{"compound": "LaPtGe", "space_group": "I41md", "system": "(110) surface, 4.6 Å film", "method": "PBE", "surface energy σ [J/m2]": 0.9}